Computed values

| crystal | symmetry | functional | result |
|---|---|---|---|
| Al5NP4 | I-4 | DFT-PBEsol | C13 79.78 GPa; C33 147.0 GPa; C44 70.89 GPa; ν_VRH 0.279; empirical Vickers hardness estimate 7.962 GPa; speed of sound (longitudinal, polycrystalline) 8.241 km/s |
| Y₃InS₆ (yttrium indium sulfide) | R3, rhombohedral | DFT-PBEsol | C13 57.26 GPa; C33 94.71 GPa; C44 25.29 GPa; ν_VRH 0.362; speed of sound (longitudinal, polycrystalline) 5.175 km/s; transverse acoustic velocity v_T in polycrystalline form 2.404 km/s |
| LuScCu₂O₂S₂ | P4mm, tetragonal | PBEsol+U+D3(BJ)-ATM | C13 71.73 GPa; C33 152.9 GPa; C44 16.34 GPa; ν_VRH 0.351; speed of sound (longitudinal, polycrystalline) 4.885 km/s; transverse acoustic velocity v_T in polycrystalline form 2.340 km/s |
| ordered Mg₀.₈Zn₀.₂Se | I4̄m2, tetragonal | DFT-PBEsol | C13 43.77 GPa; C33 65.38 GPa; C44 23.34 GPa; ν_VRH 0.350; speed of sound (longitudinal, polycrystalline) 4.468 km/s; transverse acoustic velocity v_T in polycrystalline form 2.146 km/s |
| intermetallic Sc₂TiZn₆ | P6/mmm, hexagonal | DFT-PBEsol | C13 53.50 GPa; C33 135.9 GPa; C44 59.00 GPa; highest spin moment of any atom 0.296 μ_B; ν_VRH 0.223; speed of sound (longitudinal, polycrystalline) 5.460 km/s |
| CdIn2HfO6 | R3 | DFT-PBEsol | C13 109.8 GPa; C33 199.1 GPa; C44 47.70 GPa; ν_VRH 0.350; speed of sound (longitudinal, polycrystalline) 5.407 km/s; transverse acoustic velocity v_T in polycrystalline form 2.596 km/s |
| CaLuS₂ (calcium lutetium sulfide) | P4/mmm, tetragonal | DFT-PBEsol | C13 20.01 GPa; C33 218.5 GPa; C44 40.62 GPa; free-carrier plasma energy averaged over all directions 5.238 eV; ħω_p,ab 5.306 eV; Drude plasma frequency for light polarized along c 5.098 eV |
| PbTl2Se2O8 | R-3m | DFT-PBEsol | C13 23.60 GPa; C33 50.79 GPa; C44 11.09 GPa; ν_VRH 0.382; speed of sound (longitudinal, polycrystalline) 2.604 km/s; transverse acoustic velocity v_T in polycrystalline form 1.136 km/s |
| intermetallic MgNi₂Ga | P4/mmm, tetragonal | SOGGA | C13 132.1 GPa; C33 147.9 GPa; C44 101.8 GPa; ν_VRH 0.341; speed of sound (longitudinal, polycrystalline) 5.383 km/s; transverse acoustic velocity v_T in polycrystalline form 2.646 km/s |
| CsLiSe (cesium lithium selenide) | P4/nmm, tetragonal | rev-vdW-DF2 | C13 15.01 GPa; C33 31.66 GPa; C44 10.96 GPa; ν_VRH 0.248; speed of sound (longitudinal, polycrystalline) 3.045 km/s; transverse acoustic velocity v_T in polycrystalline form 1.764 km/s |
| intermetallic AgHf₂Ti | P4/mmm, tetragonal | HISS | C13 91.53 GPa; C33 160.1 GPa; C44 82.09 GPa; ν_VRH 0.264; speed of sound (longitudinal, polycrystalline) 4.328 km/s; transverse acoustic velocity v_T in polycrystalline form 2.452 km/s |
| W2SnP | P4mm | DFT-PBEsol | C13 110.8 GPa; C33 264.9 GPa; C44 124.2 GPa; ν_VRH 0.228; speed of sound (longitudinal, polycrystalline) 5.023 km/s; transverse acoustic velocity v_T in polycrystalline form 2.982 km/s |
| Zr2PdN | R-3m | DFT-PBEsol | C13 115.7 GPa; C33 316.2 GPa; C44 49.63 GPa; free-carrier plasma energy averaged over all directions 3.822 eV; ħω_p,ab 4.346 eV; bulk resistivity × MFP, directional mean 12.87 10⁻¹⁶ Ω m² |
| SrAl₂Te₄ (strontium aluminum telluride) | P4/nbm, tetragonal | DFT-PBEsol | C13 15.80 GPa; C33 73.18 GPa; C44 18.17 GPa; ν_VRH 0.246; speed of sound (longitudinal, polycrystalline) 3.226 km/s; transverse acoustic velocity v_T in polycrystalline form 1.872 km/s |
| intermetallic Nb₂In | I4/mmm, tetragonal | DFT-HSE06 | C13 93.73 GPa; C33 202.1 GPa; C44 101.9 GPa; ν_VRH 0.264; speed of sound (longitudinal, polycrystalline) 5.398 km/s; transverse acoustic velocity v_T in polycrystalline form 3.059 km/s |
| MgBeSn₂As₄ (magnesium beryllium tin arsenide) | I4̄, tetragonal | DFT-PBEsol | C13 44.92 GPa; C33 91.67 GPa; C44 38.19 GPa; ν_VRH 0.285; speed of sound (longitudinal, polycrystalline) 4.497 km/s; transverse acoustic velocity v_T in polycrystalline form 2.466 km/s |
| ScAgS₂ (scandium silver sulfide) | P4̄2₁m, tetragonal | DFT-PBEsol | C13 63.69 GPa; C33 109.0 GPa; C44 43.38 GPa; ν_VRH 0.299; speed of sound (longitudinal, polycrystalline) 5.172 km/s; transverse acoustic velocity v_T in polycrystalline form 2.771 km/s |
| Sc2BiAsO6 | R3m | DFT-PBEsol | C13 48.74 GPa; C33 107.6 GPa; C44 22.48 GPa; ν_VRH 0.341; speed of sound (longitudinal, polycrystalline) 4.945 km/s; transverse acoustic velocity v_T in polycrystalline form 2.431 km/s |
| MgZnSeTe | R3m, rhombohedral | DFT-PBEsol | C13 29.98 GPa; C33 79.10 GPa; C44 14.31 GPa; ν_VRH 0.333; speed of sound (longitudinal, polycrystalline) 4.003 km/s; transverse acoustic velocity v_T in polycrystalline form 2.005 km/s |
| SrSnSe₂ (strontium tin selenide) | R3̄m, rhombohedral | DFT-r2SCAN | C13 36.73 GPa; C33 76.45 GPa; C44 39.92 GPa; ν_VRH 0.259; speed of sound (longitudinal, polycrystalline) 4.092 km/s; transverse acoustic velocity v_T in polycrystalline form 2.335 km/s |
| CuAl₂PSe₂ | I4̄m2, tetragonal | DFT-PBEsol | C13 62.87 GPa; C33 104.9 GPa; C44 42.61 GPa; ν_VRH 0.315; speed of sound (longitudinal, polycrystalline) 5.498 km/s; transverse acoustic velocity v_T in polycrystalline form 2.860 km/s |
| Sr₄MgSe₅ (strontium magnesium selenide) | R3̄m, rhombohedral | DFT-PBEsol | C13 33.12 GPa; C33 80.47 GPa; C44 36.24 GPa; ν_VRH 0.257; speed of sound (longitudinal, polycrystalline) 4.310 km/s; transverse acoustic velocity v_T in polycrystalline form 2.465 km/s |
| Li₂CaTiO₄ (lithium calcium titanium oxide) | I4̄2m, tetragonal | LDA+U | C13 59.34 GPa; C33 111.5 GPa; C44 31.09 GPa; ν_VRH 0.340; speed of sound (longitudinal, polycrystalline) 6.721 km/s; transverse acoustic velocity v_T in polycrystalline form 3.310 km/s |
| intermetallic MoRh₂Al | P4/mmm, tetragonal | DFT-r2SCAN | C13 185.0 GPa; C33 371.7 GPa; C44 172.3 GPa; ν_VRH 0.261; speed of sound (longitudinal, polycrystalline) 6.711 km/s; transverse acoustic velocity v_T in polycrystalline form 3.815 km/s |